First-principles data

formula; symmetry; functional; remark; result
scandium niobate; C2/m; PBEsol; -; "GH 51.54 GPa; Young's modulus (Voigt–Reuss–Hill average) 140.0 GPa; relative energy E_rel (reference: P2/c structure) 13.06 meV per atom; VRH Poisson's ratio 0.358; longitudinal sound velocity vl (polycrystalline) 7.540 km/s"
Ba2AlVO6 (barium aluminum vanadium oxide); Fm-3m; PBEsol; -; "GH 110.1 GPa; Young's modulus (Voigt–Reuss–Hill average) 273.6 GPa; elastic stiffness coefficient c11 274.9 GPa; elastic stiffness coefficient c12 127.8 GPa; elastic stiffness coefficient c44 144.3 GPa"
MgZnCdSe3 (magnesium zinc cadmium selenide); P21; PET-OMat-S (machine-learned potential); -; "GH 18.57 GPa; Young's modulus (Voigt–Reuss–Hill average) 49.45 GPa; largest normal-mode wavenumber at the simulation cell's Brillouin-zone center 269.4 1/cm; excess enthalpy over a mechanical mixture of Cmc21 MgZn2Se3 and Cmc21 MgCd2Se3 1.516 meV per atom; VRH Poisson's ratio 0.331; longitudinal sound velocity vl (polycrystalline) 4.021 km/s"
InGa3Al2As6 (indium gallium aluminum arsenide); Pmm2; PET-OMAD-S (machine-learned potential); -; "GH 33.36 GPa; Young's modulus (Voigt–Reuss–Hill average) 84.88 GPa; VRH Poisson's ratio 0.272; theoretical Vickers hardness (Hv, empirical model) 5.037 GPa; longitudinal sound velocity vl (polycrystalline) 4.693 km/s; shear sound speed (polycrystalline) 2.625 km/s"
As2SO6; C2/c; PBEsol; -; "GH 7.47 GPa; Young's modulus (Voigt–Reuss–Hill average) 19.49 GPa; VRH Poisson's ratio 0.305; longitudinal sound velocity vl (polycrystalline) 2.645 km/s; shear sound speed (polycrystalline) 1.401 km/s"
In3Ga2As4P; R3m; PBEsol; -; "GH 32.11 GPa; Young's modulus (Voigt–Reuss–Hill average) 82.07 GPa; elastic stiffness coefficient c11 108.6 GPa; elastic stiffness coefficient c12 39.89 GPa; elastic stiffness coefficient c13 34.01 GPa; elastic stiffness coefficient c33 121.5 GPa"
In4PAsSb2; P3m1; PBEsol; -; "GH 21.89 GPa; Young's modulus (Voigt–Reuss–Hill average) 57.23 GPa; elastic stiffness coefficient c11 79.48 GPa; elastic stiffness coefficient c12 38.35 GPa; elastic stiffness coefficient c13 28.12 GPa; elastic stiffness coefficient c33 97.56 GPa"
LiFeSn2O6 (lithium iron tin oxide); R3; rigid-ion Morse (force field); not the ground state; "GH 77.90 GPa; Young's modulus (Voigt–Reuss–Hill average) 200.2 GPa; elastic stiffness coefficient c11 292.6 GPa; elastic stiffness coefficient c12 111.9 GPa; elastic stiffness coefficient c13 88.82 GPa; elastic stiffness coefficient c33 243.1 GPa"
Ga3BP3Sb; Amm2; MACE-MPA-0 (machine-learned potential); -; "GH 28.90 GPa; Young's modulus (Voigt–Reuss–Hill average) 75.87 GPa; VRH Poisson's ratio 0.312; theoretical Vickers hardness (Hv, empirical model) 4.365 GPa; longitudinal sound velocity vl (polycrystalline) 4.870 km/s; shear sound speed (polycrystalline) 2.544 km/s"
Ag2ThBr6 (silver thorium bromide); P-31m; rVV10; -; "GH 6.93 GPa; Young's modulus (Voigt–Reuss–Hill average) 18.59 GPa; elastic stiffness coefficient c11 32.28 GPa; elastic stiffness coefficient c12 16.38 GPa; elastic stiffness coefficient c13 12.51 GPa"
intermetallic CaYSn2; P4/mmm; HSEsol; -; "GH 27.67 GPa; Young's modulus (Voigt–Reuss–Hill average) 71.22 GPa; elastic stiffness coefficient c11 78.97 GPa; elastic stiffness coefficient c12 39.02 GPa; elastic stiffness coefficient c13 39.07 GPa; elastic stiffness coefficient c33 116.8 GPa"
Ga2SnTe (gallium tin telluride); I-42d; LDA; -; "GH 26.74 GPa; Young's modulus (Voigt–Reuss–Hill average) 67.56 GPa; elastic stiffness coefficient c11 71.70 GPa; elastic stiffness coefficient c12 36.78 GPa; elastic stiffness coefficient c13 34.38 GPa; elastic stiffness coefficient c33 73.02 GPa"
HfNbMo2N4 (hafnium niobium molybdenum nitride); P3m1; PBEsol; -; "GH 147.6 GPa; Young's modulus (Voigt–Reuss–Hill average) 385.6 GPa; elastic stiffness coefficient c11 565.1 GPa; elastic stiffness coefficient c12 226.7 GPa; elastic stiffness coefficient c13 204.9 GPa; elastic stiffness coefficient c33 579.3 GPa"
Zn2Sc3InO8; R-3m; PBEsol; -; "GH 69.92 GPa; Young's modulus (Voigt–Reuss–Hill average) 182.8 GPa; elastic stiffness coefficient c11 267.3 GPa; elastic stiffness coefficient c12 111.4 GPa; elastic stiffness coefficient c13 100.8 GPa"
Zn2BrCl3; Fmm2; rVV10; -; "GH 9.79 GPa; Young's modulus (Voigt–Reuss–Hill average) 25.42 GPa; largest normal-mode wavenumber at the simulation cell's Brillouin-zone center 290.5 1/cm; excess enthalpy over a mechanical mixture of P42/nmc ZnCl2 and P42/nmc ZnBr2 3.139 meV per atom; VRH Poisson's ratio 0.298"
TaVMo2; Cmmm; PET-OMat-S (machine-learned potential); -; "GH 67.60 GPa; Young's modulus (Voigt–Reuss–Hill average) 184.0 GPa; VRH Poisson's ratio 0.361; longitudinal sound velocity vl (polycrystalline) 5.276 km/s; shear sound speed (polycrystalline) 2.462 km/s; Debye temperature from elastic constants 329.1 K"
Cd5SeTe4; I-4m2; PET-OMat-S (machine-learned potential); -; "GH 13.89 GPa; Young's modulus (Voigt–Reuss–Hill average) 36.91 GPa; elastic stiffness coefficient c11 58.33 GPa; elastic stiffness coefficient c12 18.88 GPa; elastic stiffness coefficient c13 30.42 GPa; elastic stiffness coefficient c33 46.90 GPa"
Cd2GeTe4; I-4; SevenNet-l3i5 (machine-learned potential); -; "GH 11.84 GPa; Young's modulus (Voigt–Reuss–Hill average) 30.32 GPa; elastic stiffness coefficient c11 36.01 GPa; elastic stiffness coefficient c12 21.04 GPa; elastic stiffness coefficient c13 17.03 GPa; elastic stiffness coefficient c33 27.86 GPa"
Rb2Cs2OBr2; I4/mmm; PBEsol; -; "GH 5.77 GPa; Young's modulus (Voigt–Reuss–Hill average) 15.20 GPa; elastic stiffness coefficient c11 28.11 GPa; elastic stiffness coefficient c12 2.63 GPa; elastic stiffness coefficient c13 8.24 GPa"
TiSi2S6; P-31m; HISS; -; "GH 73.35 GPa; Young's modulus (Voigt–Reuss–Hill average) 183.6 GPa; elastic stiffness coefficient c11 229.0 GPa; elastic stiffness coefficient c12 88.20 GPa; elastic stiffness coefficient c13 73.85 GPa; elastic stiffness coefficient c33 186.9 GPa"
LiInSb (lithium indium antimonide); P-3m1; PET-MAD-S 1.6 (machine-learned potential); -; "GH 22.67 GPa; Young's modulus (Voigt–Reuss–Hill average) 56.23 GPa; elastic stiffness coefficient c11 71.34 GPa; elastic stiffness coefficient c12 20.41 GPa; elastic stiffness coefficient c13 19.05 GPa; elastic stiffness coefficient c33 65.42 GPa"
intermetallic Ti5Re3; P4/mmm; PET-MAD-S 1.6 (machine-learned potential); -; "GH 60.62 GPa; Young's modulus (Voigt–Reuss–Hill average) 160.3 GPa; elastic stiffness coefficient c11 265.0 GPa; elastic stiffness coefficient c12 121.6 GPa; elastic stiffness coefficient c13 100.6 GPa; elastic stiffness coefficient c33 199.8 GPa"
CaMg3P2N6; P1; PET-OMat-S (machine-learned potential); -; "GH 78.75 GPa; Young's modulus (Voigt–Reuss–Hill average) 198.8 GPa; VRH Poisson's ratio 0.262; longitudinal sound velocity vl (polycrystalline) 8.953 km/s; shear sound speed (polycrystalline) 5.084 km/s; Debye temperature from elastic constants 740.0 K"
TiSi2C3; Imm2; PBEsol; -; "GH 83.55 GPa; Young's modulus (Voigt–Reuss–Hill average) 220.0 GPa; VRH Poisson's ratio 0.316; longitudinal sound velocity vl (polycrystalline) 9.471 km/s; shear sound speed (polycrystalline) 4.909 km/s"